- Ru(chd) adsorbed on Ru(10-15) precovered with 13.3 O per nm², 1.35 nm² cell, chd: 1,3-cyclohexadiene: optB88-vdW//rev-vdW-DF2 (remark: the same calculation in rev-vdW-DF2 missed its lab check on clean surfaces; the layer rearranges into a higher form than its reference, and a lower one may exist; the search may have missed a lower arrangement of the layer; it binds differently on the clean surface) ΔE_ads relative to the clean surface (positive = weaker adsorption) 1.25 eV
- SiCl4 adsorbed on Ni-terminated δ-Ni2Si(100) (axes b < a < c) precovered with 13.4 Si per nm², 1.05 nm² cell: RPBE//rev-vdW-DF2 (remark: the same calculation in rev-vdW-DF2 missed its lab check on clean surfaces; it binds differently on the clean surface) ΔE_ads relative to the clean surface (positive = weaker adsorption) 0.17 eV